Calculated properties

Compound; Case; Method; Remark; Result
SiH4* + Cl* → SiH3* + HCl* on the Si-terminated C49-TiSi2(021) surface (lattice parameters a < c < b); -; harmonic transition-state theory on rev-vdW-DF2; "this method missed its lab check on barriers; DFT didn't follow the whole path"; "common logarithm of the rate constant of the forward reaction in s⁻¹ per site, at 200 °C and unit coverages 3.2; common logarithm of the rate constant of the forward reaction in s⁻¹ per site, at 300 °C and unit coverages 4.9; common logarithm of the rate constant of the forward reaction in s⁻¹ per site, at 400 °C and unit coverages 6.0; log10 of the reverse reaction rate per site in s⁻¹ at unit coverages and 300 °C 8.6"
CF2(ads) → CF(ads) + F(ads) on the W(110) surface; -; harmonic transition-state theory on optB88-vdW//rev-vdW-DF2; "the same calculation in rev-vdW-DF2 missed its lab check on barriers; no saddle, as the path falls straight to the products"; "log₁₀ of the forward rate constant k_f (s⁻¹) at 200 °C 12.9; log₁₀ of the forward rate constant k_f (s⁻¹) at 300 °C 12.8; log₁₀ of the forward rate constant k_f (s⁻¹) at 400 °C 12.8; log10 of the reverse reaction rate per site in s⁻¹ at unit coverages and 300 °C -8.5"
reaction Al(C2H5)2(dmap)* → Al(C2H5)(dmap)* + C2H5* on Al-terminated θ-CuAl2(001); dmap: 1-dimethylamino-2-propoxide; harmonic transition-state theory on RPBE//rev-vdW-DF2; the barrier may be far too high, as the path may not begin at the reactant's lowest pose; "log₁₀ of the forward rate constant k_f (s⁻¹) at 200 °C 4.2; log₁₀ of the forward rate constant k_f (s⁻¹) at 300 °C 5.7; log₁₀ of the forward rate constant k_f (s⁻¹) at 400 °C 6.8; log10 of the reverse reaction rate per site in s⁻¹ at unit coverages and 300 °C 0.2; log10 of the reactive sticking probability at 300 °C -12.5"
elementary step CH2C* + * → CHC* + H* on Al3Ti(110) with Al termination; -; harmonic transition-state theory on RPBE//rev-vdW-DF2; -; "log₁₀ of the forward rate constant k_f (s⁻¹) at 200 °C 0.9; log₁₀ of the forward rate constant k_f (s⁻¹) at 300 °C 3.0; log₁₀ of the forward rate constant k_f (s⁻¹) at 400 °C 4.5; log10 of the reverse reaction rate per site in s⁻¹ at unit coverages and 300 °C 8.1"
splitting of CHCCH* into co-products CHC* and CH* on the (321) face of molybdenum; -; harmonic transition-state theory on r²SCAN+rVV10//rev-vdW-DF2; the same calculation in rev-vdW-DF2 missed its lab check on barriers; "log₁₀ of the forward rate constant k_f (s⁻¹) at 200 °C 6.0; log₁₀ of the forward rate constant k_f (s⁻¹) at 300 °C 7.4; log₁₀ of the forward rate constant k_f (s⁻¹) at 400 °C 8.3; log10 of the reverse reaction rate per site in s⁻¹ at unit coverages and 300 °C 1.7"
the reaction cyclo[C(CH2CH3)(SiCl2)CHCHCHCH]* → (EtCp)* + SiCl2* on Si-terminated CoSi2(111); -; harmonic transition-state theory on r²SCAN+rVV10//rev-vdW-DF2; the same calculation in rev-vdW-DF2 missed its lab check on barriers; "log₁₀ of the forward rate constant k_f (s⁻¹) at 200 °C 4.6; log₁₀ of the forward rate constant k_f (s⁻¹) at 300 °C 6.2; log₁₀ of the forward rate constant k_f (s⁻¹) at 400 °C 7.4; log10 of the reverse reaction rate per site in s⁻¹ at unit coverages and 300 °C 2.6"
reaction Ta(N(CH3)2)4(NH2)* → Ta(N(CH3)2)4(NH)* + H* on N-terminated ε-TaN(10-11); -; harmonic transition-state theory on optB88-vdW//rev-vdW-DF2; the same calculation in rev-vdW-DF2 missed its lab check on barriers; "log₁₀ of the forward rate constant k_f (s⁻¹) at 200 °C 6.9; log₁₀ of the forward rate constant k_f (s⁻¹) at 300 °C 8.0; log₁₀ of the forward rate constant k_f (s⁻¹) at 400 °C 8.7; log10 of the reverse reaction rate per site in s⁻¹ at unit coverages and 300 °C -6.3"
the reaction Ru(PhEt)* → Ru(cyclo[C(CH2CH2)CHCHCHCHCH])* + H* on Ru(10-15); PhEt: ethylbenzene; harmonic transition-state theory on optB88-vdW//rev-vdW-DF2; the same calculation in rev-vdW-DF2 missed its lab check on barriers; "log₁₀ of the forward rate constant k_f (s⁻¹) at 200 °C 9.0; log₁₀ of the forward rate constant k_f (s⁻¹) at 300 °C 9.6; log₁₀ of the forward rate constant k_f (s⁻¹) at 400 °C 10.1; log10 of the reverse reaction rate per site in s⁻¹ at unit coverages and 300 °C 5.9"
the reaction SiClF2* → SiF2* + Cl* on Co/Si-terminated CoSi(100); -; harmonic transition-state theory on RPBE//rev-vdW-DF2; -; "log₁₀ of the forward rate constant k_f (s⁻¹) at 200 °C 11.7; log₁₀ of the forward rate constant k_f (s⁻¹) at 300 °C 11.9; log₁₀ of the forward rate constant k_f (s⁻¹) at 400 °C 12.1; log10 of the reverse reaction rate per site in s⁻¹ at unit coverages and 300 °C 12.3"
CFO(ads) → CF(ads) + O(ads) on the Cu(111) surface; -; harmonic transition-state theory on optB88-vdW//rev-vdW-DF2; the same calculation in rev-vdW-DF2 missed its lab check on barriers; "log₁₀ of the forward rate constant k_f (s⁻¹) at 200 °C -10.6; log₁₀ of the forward rate constant k_f (s⁻¹) at 300 °C -6.6; log₁₀ of the forward rate constant k_f (s⁻¹) at 400 °C -3.8; log10 of the reverse reaction rate per site in s⁻¹ at unit coverages and 300 °C 5.9"
decomposition of adsorbed CH3CCH to adsorbed CH3C and adsorbed CH on Al/Ni-terminated NiAl(110); -; harmonic transition-state theory on rev-vdW-DF2; this method missed its lab check on barriers; "log₁₀ of the forward rate constant k_f (s⁻¹) at 200 °C -3.2; log₁₀ of the forward rate constant k_f (s⁻¹) at 300 °C -0.4; log₁₀ of the forward rate constant k_f (s⁻¹) at 400 °C 1.6; log10 of the reverse reaction rate per site in s⁻¹ at unit coverages and 300 °C 4.9; log10 of the reactive sticking probability at 300 °C -0.6"
reaction CHCHCHCHCH* + O* → CHCHCHCHC* + OH* on the Ir(111) surface; -; harmonic transition-state theory on r²SCAN+rVV10//rev-vdW-DF2; the same calculation in rev-vdW-DF2 missed its lab check on barriers; "common logarithm of the rate constant of the forward reaction in s⁻¹ per site, at 200 °C and unit coverages -0.4; common logarithm of the rate constant of the forward reaction in s⁻¹ per site, at 300 °C and unit coverages 2.0; common logarithm of the rate constant of the forward reaction in s⁻¹ per site, at 400 °C and unit coverages 3.7; log10 of the reverse reaction rate per site in s⁻¹ at unit coverages and 300 °C 0.9"